1. a-In–Ga–Zn–O with cation ratio In:Ga:Zn = 1:1:4, O atom (bonded to 1 In, 1 Ga and 1 Zn; 3.24 Å from the defect) at an O vacancy holding two H (charge +2; as one H on metal and a hydroxyl; the missing O was bonded to 2 Ga and 1 Zn; nearest metals Ga at 1.8 Å, Zn at 1.9 Å, Ga at 2.0 Å, Ga at 3.2 Å and Ga at 3.4 Å): LAK on r²SCAN geometries (remark: such values missed their lab check; a learned potential made the glass) quadrupole coupling C_Q of ¹⁷O 5.05 MHz
2. normal spinel magnesium aluminate, In incorporated on the Al sublattice (InAl), using elemental reference phases for the atomic chemical potentials: r²SCAN with HSE06 band edges (remark: not checked against measurements) formation energy with Fermi level in mid gap 4.68 eV, most stable charge with Fermi level in mid gap 0.00 e
3. amorphous HfO₂ film surface with an areal OH density of 6.7/nm², dichlorobis(cyclopentadienyl)hafnium adsorbed on a full inhibitor layer of butanethiol (bound by BuSH + OH* → C4H9S* + H2O; 3.3 per nm²), lateral cell area: 1.19 nm²: transition-state theory on HSE06-D3(BJ)//r²SCAN+rVV10 (remark: not checked against measurements; one patch of a glass that a learned potential made; with estimated vibrations) Arrhenius activation energy of molecular desorption (250 °C) 0.80 eV, log10 of the rate constant of molecular desorption in s⁻¹ (150 °C) 8.1, log10 of the rate constant of molecular desorption in s⁻¹ (250 °C) 9.9, log10 of the rate constant of molecular desorption in s⁻¹ (350 °C) 11.2
4. aqueous [Sn(C5H7O2)(H2O)2]⁺, distorted seesaw, singlet, ligand bound by 2 carbonyl O; ligand, in any protonation state: acetylacetonate: ωB97M-V/SMD//B3LYP-D4 with no outer waters HOMO energy -9.267 eV, LUMO energy (may be a diffuse state) 0.322 eV, continuum solvation energy -256.3 kJ/mol, dipole moment (about the center of mass) 3.83 D
5. 3C-SiC (space group F-43m), Se on C's site, charge +2, no free-carrier scattering, 1e20 defects/cm³: PBEsol (partly with r²SCAN force constants) + T-matrix and Boltzmann transport (remark: the same calculation in r2SCAN missed its lab check on dopants that give free carriers; the defect's scattering is probably a little low; may not be converged in the phonon mesh) lattice thermal conductivity at 300 K (free paths limited by boundaries to 20 nm) 28.0 W/(m K), lattice thermal conductivity at 300 K (free paths limited by boundaries to 100 nm) 58.2 W/(m K), lattice thermal conductivity at 300 K (free paths limited by boundaries to 1000 nm) 93.6 W/(m K)
6. the Σ75 (7-51)[11-2] symmetric tilt grain boundary in fluorite CoSi2: r2SCAN meta-GGA (remark: a lower structure may exist) shortest Co-Co distance 2.59 Å, shortest Co-Si distance 2.19 Å, shortest Si-Si distance 2.38 Å
7. aluminum nitride (AlN), pair made of a vacant N site and Mg incorporated on the Al sublattice (VN–MgAl), ground-state configuration in each charge state: DD-r²SCAN (remark: not checked against measurements) transition level above valence band (+1/0) 1.97 eV, pressure coefficient of the transition level's height above the valence band (+1/0) -24 meV/GPa, pressure coefficient of the transition level's depth below the conduction band (+1/0) 68 meV/GPa
8. face-centred cubic iridium (100) with a thin melt-quenched Al₂O₃ cap layer, overlayer of 51 atoms/nm², configurational average (n = 2), 118 Å² surface supercell: r²SCAN + Boltzmann transport (remark: this method missed its lab check; a learned potential made the layer) diffuseness 1 - p of electron scattering (share of drift momentum lost, 0 if specular) 0.664, added resistivity times thickness per surface of a thick film 4.92 μΩ cm nm
9. vacant O site at the 180° domain wall lying in the (100) plane of the polar o-phase (Pca2₁) of Hf₀.₅Zr₀.₅O₂, tetragonal pattern: kept, polar layers: in register, cation order: alternating planes along c, defect charge: +2, position in nonpolar parent cell: (0.25, 0.75, 0.25), O site coordination: 3, wall area per defect: 51 Å²: HSE06 on r²SCAN+rVV10 geometries (remark: not checked against measurements; the defect changes its form as the wall passes; a layer can be half reversed, so the wall's places are only nominal; the periodic cell distorts the wall's potential step; the wall slides freely from some places; the fixed cell favours places midway through a step; uncorrected for its images' field, which can attract the wall) binding energy to the wall (positive if they attract) 0.659 eV
10. amorphous InGaZnO₄, O atom (neighbours Ga at 1.80 Å (which has 4 O), Ga at 1.92 Å (5 O), In at 2.05 Å (6 O); 3.41 Å from the defect) at an O vacancy (charge +2; the missing O was bonded to 2 Ga and 1 Zn; nearest metals Ga at 2.3 Å, Zn at 2.6 Å, Ga at 3.0 Å, Ga at 3.4 Å and Zn at 3.4 Å): r²SCAN ΔSCF (remark: not checked against measurements; a learned potential made the glass; without the cell's charged background, about 0.2 eV higher per unit of positive charge) core-level O 1s binding-energy shift (relative to its element's mean in the defect-free film) -0.37 eV
11. tantalum nitride (TaN) (space group #187), free-standing 1.3 nm thick (0001) film, 9-layer slab, Ta-terminated on both sides: PBEsol on rescaled r²SCAN geometries (remark: this method missed its lab check on elements' work functions) work function 5.16 eV
12. gas-phase reaction Bi(OtBu)3 + HF → BiF(OtBu)2 + tBuOH: ωB97M-V//PBE0-D3(BJ) (remark: not checked against measurements) reaction enthalpy at 298 K -43.1 kJ/mol, Gibbs energy of reaction at 298 K and 1 bar -56 kJ/mol, Gibbs energy of reaction at 500 K and 1 bar -67 kJ/mol, Gibbs energy of reaction at 700 K and 1 bar -78 kJ/mol
13. porous low-k organosilicate glass (SiCOH) with two methyl groups per three Si atoms (simulated as Si₂₇C₁₈O₄₅H₅₄), reaction Si-O + HCl → Si-Cl + H-O of one molecule with one Si-O bond, one representative site, d(Si–O) = 1.61 Å, ∠Si–O–Si = 149°, attacked Si bound to 4 O, leaving O to 2 Si: r²SCAN+rVV10 (remark: the glass is a bond-switching model; rough, as the saddle's unstable mode wasn't resolved) zero-point correction to the transition-state energy (relative to the free gas and the empty glass) 0.10 eV
14. zinc telluride (ZnTe), Fe incorporated on the Zn sublattice (FeZn), using elemental reference phases for the atomic chemical potentials: rev-vdW-DF2 with HSE06 band edges (remark: not checked against measurements) formation energy with Fermi level in mid gap 1.61 eV, most stable charge with Fermi level in mid gap 0.00 e
15. amorphous SiO2 between TiN(001) electrodes with 1.7 more O per nm², Si atom (bonded to 4 O at 1.61 to 1.65 Å; 3.6 Å into the amorphous SiO2 from the electrode's outer plane) in a stack: r²SCAN ΔSCF (remark: atoms' shifts narrowly missed their lab check; one small model of the interface; the oxide's binding energies are probably too high) core-level Si 2p binding energy (from the Fermi level, calibrated to one measured line) 103.24 eV
16. rutile TiO₂, pseudomorphic (101) film on WO₂, P1 symmetry, referred to the ideal rutile axes: DFT (PBEsol) (remark: the same calculation in r2SCAN+rVV10 missed its lab check; r2SCAN+rVV10 missed a lab check of how strain shifts anatase's soft mode; undoped rutile TiO2 comes out much too soft) soft-mode frequency along a 117 cm-1, soft-mode frequency along b 119 cm-1, soft-mode frequency along c 151 cm-1, soft-mode share of the ionic permittivity along a 0.59, soft-mode share of the ionic permittivity along b 0.53, soft-mode share of the ionic permittivity along c 0.19
17. amorphous SiO2 of ordinary density, built by bond switching, one CO2 molecule: transition-state theory on PBE0-D3(BJ) on r²SCAN+rVV10 geometries (remark: not checked against measurements; the glass is a bond-switching model; uncertain by an order of magnitude or more; a real film may be far more permeable) log10 of the permeability in mol/(m s Pa) (dilute gas, 200 °C, median over 5 cells) -24.7, log10 of the permeability in mol/(m s Pa) (dilute gas, 400 °C, median over 5 cells) -22.1, log10 of the permeability in mol/(m s Pa) (dilute gas, 900 °C, median over 5 cells) -19.3
18. wz-GaN alloyed with As at an anion fraction of 8.33%, zero stress, Ga₄₈N₄₄As₄ supercell, lowest-energy unconstrained polarization switching path found for 48 formula units: r2SCAN meta-GGA (remark: not checked against measurements) switching barrier 113.0 meV per formula unit
19. full-Heusler ScNi₂In: LAK (remark: not checked against measurements) product ρλ of resistivity and mean free path (constant mean free path) 9.26 ×10⁻¹⁶ Ω m²
20. interstitial Sb solute atom in organically modified silicate glass (SiCOH) with two methyl groups to every three Si, E_F halfway between the valence and conduction band edges: HSE06 on r²SCAN geometries (remark: not checked against measurements; the glass is a bond-switching model) most stable charge state 0.00 e
21. Mo(110) surface with a 1/2 ML (2×1) oxygen overlayer in threefold sites, Cl atom (bonded to 3 Mo of the surface; one of 2 alike) of reacted Cl2 (split into 2 × Cl (on Mo)), θ = 0.89 nm⁻²: r²SCAN on r²SCAN+rVV10 geometries (remark: other products may be lower) Bader charge of Cl (ground state) -0.54 e, Bader charge of Cl (with the core hole, counting its charge) -0.03 e, adsorbate's gain of Bader electrons with the core hole (which overstates the charge transfer) 0.50
22. the gas-phase reaction Cu(dmap)2 + H2 → CuH(dmap) + Hdmap, dmap: 1-dimethylamino-2-propoxo: PBE0-D3(BJ) magnitude of the transition state's imaginary frequency 1184 cm-1, H-H distance in the transition state (breaking bond) 1.012 Å, Cu-O distance in the transition state (breaking bond) 2.210 Å, O-H distance in the transition state (forming bond) 1.262 Å, Cu-H distance in the transition state (forming bond) 1.897 Å
23. gaseous CpH, p = 10 Pa, p(N₂) = 100 Pa: unimolecular rate theory on CCSD(T)//PBE0-D3(BJ) (remark: the same calculation in ωB97M-V missed its lab check on main-group rates; faster routes may be missing) log10 of an upper bound on the total one-step unimolecular decomposition rate in s⁻¹ (100 °C) -31.2, log10 of an upper bound on the total one-step unimolecular decomposition rate in s⁻¹ (200 °C) -21.0, log10 of an upper bound on the total one-step unimolecular decomposition rate in s⁻¹ (300 °C) -14.3, log10 of an upper bound on the total one-step unimolecular decomposition rate in s⁻¹ (400 °C) -9.6, temperature at which an upper bound on the total one-step unimolecular decomposition rate reaches 0.01 s⁻¹ 665 °C
24. ZrF₄(100) in the β phase, reaction Zr* + 4 F* + 2 Hdmae(g) → Zr vacancy + ZrF2(dmae)2(g) + 2 HF(g) (dmae = 2-dimethylaminoethoxide) at a top Zr atom (originally bonded to 6 F), lateral cell area of 1.54 nm²: rev-vdW-DF2//r²SCAN+rVV10 (remark: r2SCAN+rVV10 missed its lab check on which materials etch) overall reaction energy per atom removed 2.43 eV
25. the gas-phase reaction GaH2(tBu) → GaH3 + Me2C=CH2: CCSD(T)//PBE0-D3(BJ) (remark: not checked against measurements) reaction enthalpy at 298 K 84.0 kJ/mol
26. ditantalum nitride (Ta₂N) (space group #162), W incorporated on the Ta sublattice (WTa), element-rich limits at μ_i = μ_i(pure element) or where a vacancy formation energy reaches zero, other compounds neglected: RPBE on r²SCAN geometries (remark: not checked against measurements) solution energy (Ta-rich, W from bulk W) 1.29 eV, solution energy (N-rich, W from bulk W) 0.11 eV
27. CuAu-I ordered In₀.₅Ga₀.₅As (space group #115), pair made of H at an interstitial site and a vacant In site (Hᵢ–Va_In), chemically ordered alloy, most stable configuration at every charge state: HSE06 hybrid DFT (remark: not checked against measurements) relaxation volume (charge 0) -22.5 Å³, slope of the formation energy with tensile biaxial strain in the (001) plane (charge 0) 230 meV/%, slope of the formation energy with tensile strain under uniaxial stress along [100] of the tetragonal cell (charge 0, minimum over orientations) 23 meV/%, slope of the formation energy with tensile strain under uniaxial stress along [100] of the tetragonal cell (charge 0, maximum over orientations) 202 meV/%
28. hydroxylated β-Ga₂O₃(010) with a terminal-OH coverage of 5.8 per nm² and a bridging-OH coverage of 5.8 per nm², reaction O-H* + O-GaMe2* → (O)2GaMe* + CH4 (later ligand exchange; following O-H* + GaMe3 → O-GaMe2* + CH4; the grafted Ga is bonded to one O and one OH of the surface), 1.37 nm² slab cell: r²SCAN+rVV10 (remark: this method missed its lab check on barriers) activation barrier 0.78 eV, reverse barrier (from the adsorbed products) 1.24 eV
29. dissociative ionization of gaseous CrF₅ into CrF₄ + F⁺ + 2 e⁻ by electron impact: ωB97M-V//ωB97X-D3(BJ) (remark: not checked against measurements) thermochemical threshold energy at 0 K 18.41 eV
30. orthorhombic Pca2_1 ZrO₂ with La and Ge on 6.25% and 3.12% of the cation sites and compensating V_O on 1.56% of the O sites, zero stress, single Zr₂₉La₂GeO₆₃ SQS, single domain, axis 1 ∥ long axis, axis 3 ∥ P (fluorite reference): DFT-LDA (remark: not checked against measurements) piezoelectric constant e33 -1.27 C/m², piezoelectric constant e31 -0.38 C/m², piezoelectric constant e32 -1.15 C/m², piezoelectric constant e15 0.35 C/m², piezoelectric constant e24 0.67 C/m²
31. the reaction NH* + O* → OH* + N* on Ni(111): optB88-vdW//rev-vdW-DF2 (remark: the same calculation in rev-vdW-DF2 missed its lab check) activation barrier from the separately adsorbed reactants 1.61 eV
32. Ca/Hf co-substituted AlN in the layered hexagonal phase, kept flat, with cation-site fractions of 12.5% and 12.5%, respectively, fully relaxed Al₃₆Ca₆Hf₆N₄₈ supercell, one special quasi-random structure: r²SCAN+rVV10 (remark: not checked against measurements) lattice constant a 3.426 Å, lattice constant c 4.348 Å